Calculated properties

moly disilicide in I4/mmm, freestanding 0.59 nm thick membrane with (101) surface orientation, made, slab of 6 atomic layers cleaved to leave Si 0.99 Å above the underlying Mo plane on each face, upper face carrying an ordered array of 7.4 N adatoms per nm² by RPBE on rescaled r2SCAN geometries (remark: this method missed its lab check on elements' work functions; partly reconstructed from the ideal cut) => electron work function W, mean of the top and bottom sides 4.69 eV
Ni2Al3 in P-3m1, freestanding NW (wire axis ∥ [10-10], D = 0.61 nm), Al9Ni6 per period, 15 atoms in total by RPBE on rescaled r2SCAN geometries (remark: this method missed its lab check on elements' work functions) => electron work function 4.17 eV
Al3Hf in I4/mmm, freestanding 0.23 nm thick membrane with (112) surface orientation, made, D0₂₂ structure, 1 atomic layer by PBEsol on rescaled r2SCAN geometries (remark: this method missed its lab check on elements' work functions; the relaxation wasn't fully converged) => electron work function 4.14 eV
S/Ru(10-10) with 17.4 S atoms nm⁻² adsorbed on the originally clean surface, simulation cell with a 0.92 nm² cross-section parallel to the surface by RPBE//r2SCAN+rVV10 (remark: a rebuilt layer, which a real surface needn't reach; r2SCAN+rVV10 missed its lab check on level shifts; r2SCAN+rVV10's magnetism here may be an artefact) => electronic work function 5.05 eV, work function shift with respect to the unmodified surface 0.48 eV
Cu3Al in Pmmn, freestanding 0.39 nm thick membrane with (010) surface orientation, made, with a the shorter of a and b, 3 atomic layers, both terminations Al/Cu by PBEsol on rescaled r2SCAN geometries (remark: this method missed its lab check on elements' work functions) => electron work function 4.25 eV
niobium monophosphide in I41md, freestanding 0.67 nm thick membrane with (100) surface orientation, made, slab of 4 atomic layers, ordered O adlayer (2.6 atoms/nm²) on the top surface by PBEsol on rescaled r2SCAN geometries (remark: this method missed its lab check on elements' work functions) => electron work function W, mean of the top and bottom sides 4.77 eV
initially bare HfN(100), after adsorbing 9.8 F per nm², 0.81 nm² cell by rev-vdW-DF2//r2SCAN+rVV10 (remark: a rebuilt layer, which a real surface needn't reach; r2SCAN+rVV10's magnetism here may be an artefact) => electronic work function 5.34 eV, work function shift with respect to the unmodified surface 2.50 eV
Au in Fm-3m, free-standing 1.19 nm thick (111) film, 5 atomic layers, with 6.8 H atoms/nm² adsorbed in an ordered layer on the top face by r2SCAN (remark: this method missed its lab check on elements' work functions; the adsorbed layer is unstable against desorbing as molecules) => electron work function W, mean of the top and bottom sides 5.09 eV
trimolybdenum silicide in Pm-3n, freestanding 1.41 nm thick membrane with (100) surface orientation, made, slab of 11 atomic layers ending in molybdenum/silicon planes on both sides by RPBE on rescaled r2SCAN geometries (remark: this method missed its lab check on elements' work functions) => electron work function 4.45 eV